| Formula | Symmetry | System | Method | Result |
|---|---|---|---|---|
| hexagonal Sn5Mn6YGe | P-6m2, no. 187 | - | PBE | average DOS within approximately ±0.4 eV of the Fermi level 0.564 states/eV per atom; spin polarization P close to the Fermi level -13.16 %; largest local magnetic moment (spin contribution) 2.306 Bohr magnetons; YMn6Sn6–YMn6Ge6 mixing energy (P6/mmm endmembers as reference) 24.91 meV atom⁻¹ |
| monoclinic Al3Cu2Ni | P2/m, no. 10 | substitutional cobalt on the nickel site (CoNi), 1 out of 4 | PBE | average DOS within approximately ±0.4 eV of the Fermi level 0.242 states/eV per atom |